PBE run on LaTiO2N [P212121] finished: formation enthalpy = -2.7 eV/atom
optB86b-vdW run on HgGaI4 [P-1, triclinic] finished: formation enthalpy = -0.4 eV/atom
r²SCAN run on ScAlB [P-3m1, trigonal] finished: formation enthalpy = -0.5 eV/atom
r²SCAN run on TiTaTc [P3m1, trigonal] finished: formation enthalpy = -0.3 eV/atom
r2SCAN+D4 run on Li5BiS4 [R-3m, rhombohedral] finished: formation enthalpy = -1.2 eV/atom
r²SCAN run on TbCuO2 [R-3m, rhombohedral] finished: formation enthalpy = -2.6 eV/atom
HSE06 run on α-MgH2 [P42/mnm] finished: formation enthalpy = -0.2 eV/atom [experiment: formation enthalpy -74 kJ/mol (from hydrogen-saturated metal and H2 gas, van't Hoff plot)]
r2SCAN+rVV10 run on AgMgN [Fddd] finished: formation enthalpy = -0.2 eV/atom
r2SCAN+U run on Cr3O8 [P-3] finished: formation enthalpy = -1.6 eV/atom
PBE run on LiNi3C [Pm-3m, cubic] finished: formation enthalpy = -0.1 eV/atom
r2SCAN+rVV10 run on Co5Se4I2 [P-4m2, tetragonal] finished: formation enthalpy = -0.3 eV/atom
r2SCAN+rVV10 run on TaOF3 [P-1, triclinic] finished: formation enthalpy = -3.4 eV/atom
r²SCAN run on CrMoO3 [R3c] finished: formation enthalpy = -2.0 eV/atom
r²SCAN run on YMgH6 [P4/mmm, tetragonal] finished: formation enthalpy = -0.2 eV/atom
r²SCAN run on LiGaSe2 [Pna21] finished: formation enthalpy = -1.1 eV/atom
r²SCAN run on SrCaPb [P-62m, hexagonal] finished: formation enthalpy = -0.7 eV/atom
r2SCANh run on SrCaMgP2 [P3m1, trigonal] finished: formation enthalpy = -1.2 eV/atom
r2SCAN+rVV10 run on In2ZrBr6 [Fm-3m] finished: formation enthalpy = -1.2 eV/atom
r²SCAN run on AcCoO3 [Pm-3m, cubic] finished: formation enthalpy = -2.5 eV/atom
r²SCAN run on V3BrCl5 [P31m] finished: formation enthalpy = -1.6 eV/atom
r2SCAN+rVV10 run on AuInTe2 [I-42m, tetragonal] finished: formation enthalpy = -0.3 eV/atom
r2SCANh run on LuBO3 [P21] finished: formation enthalpy = -3.3 eV/atom
r²SCAN run on ZrNi4Hg [F-43m, cubic] finished: formation enthalpy = -0.3 eV/atom
r²SCAN run on Li3CuSbO5 [P-1, triclinic] finished: formation enthalpy = -1.7 eV/atom
r2SCAN+rVV10 run on VOBr [R-3m] finished: formation enthalpy = -2.0 eV/atom
r²SCAN run on Cs3Ca2Cl7 [I4/mmm, tetragonal] finished: formation enthalpy = -2.6 eV/atom
r²SCAN run on Na2AuTl [Cmcm, orthorhombic], treated as non-magnetic finished: formation enthalpy = -0.2 eV/atom
r2SCAN+U run on Li13Co6RuO20 [Cm, monoclinic] finished: formation enthalpy = -1.7 eV/atom
r2SCAN+rVV10 run on KAc2CuSe4 [Cmcm, orthorhombic] finished: formation enthalpy = -1.8 eV/atom
r²SCAN run on Rb5Tl2In2I9 [Immm, orthorhombic] finished: formation enthalpy = -1.2 eV/atom
HSE06 run on ThPtGe [P63mc, hexagonal] finished: formation enthalpy = -1.3 eV/atom
r2SCAN+rVV10 run on Mg3SbBr3 [Pm-3m, cubic] finished: formation enthalpy = -1.2 eV/atom